DFT results

HSE06-D3(BJ)//r²SCAN+rVV10 run on Ge(110), with one H on each top Ge atom, etch step (*Ge)Ge(OH)3 + H2O(g) + NH3(g) → *GeH + Ge(OH)4(g) + NH3(g) (H2O breaking the last Ge-Ge back bond, with NH3 as the proton's relay; once the site has reacted with 2 H2O), 1.36 nm² cell (remark: r2SCAN+rVV10 missed its lab check on barriers) finished: Ea (from the adsorbed state) = 0.94 eV, barrier height relative to the separated reactants = -0.04 eV, overall Ea (max. rise from any state to a later one, incl. desorption) = 0.94 eV
HSE06 ΔSCF on r²SCAN+rVV10 geometries run on bare MgO(100), C atom (bonded to 3 H and C; one of 4 alike) of intact adsorbed SiH2(NEt2)2, coverage 0.57 per nm² (remark: not checked against measurements) finished: C 1s binding energy shift vs. C bonded to 3 H and C in gas-phase BDEAS = -0.73 eV
r²SCAN+rVV10 run on Bi_2 adsorbed on C54-phase TiSi2(001), clean surface, lowest form found, including any reaction with the surface (remark: this method missed its lab check; it reacts with the surface, and a lower structure may well be missing; the thin slab distorts; the surface is metastable, as it has a lower form) finished: average adatom–adatom binding energy per atom of the cluster, isolated-adatom reference (positive = attractive) = -0.43 eV, average energy per atom needed to remove all atoms of the cluster from the surface to vacuum as free atoms = 3.23 eV
r²SCAN run on cobalt (Fm-3m), Mn_Co + O_i defect complex, 108-site supercell, 3.98 Å apart, sharing 1 host neighbour, O beside 6 Co, parallel moments (remark: not checked against measurements; r2SCAN overstates cobalt's moment) finished: pair binding energy (positive when binding is favorable) = -0.011 eV